Calculated properties

second transition state in the aqueous cleavage of the Si-O bond of SiF3-OGa(OH)2(H2O) (a cluster model of a silicate of Ga) by water, 3 further explicit waters, in pure water, associative path; at this point: H transfer
functional: B3LYP-D4/C-PCM
Si–O(leaving group) distance: 1.671 Å
magnitude of the unstable-mode frequency: 441 cm^-1

intermediate 1 in the scission of the Si-O bond of SiO2 (cluster model Si(OH)3-OSiH3) by H3PO4 in an aqueous medium, 6 further explicit waters, etchant at 1 mol/L, associative path; at this point: adduct
functional: B3LYP-D4/C-PCM
Si–O(leaving group) distance: 1.739 Å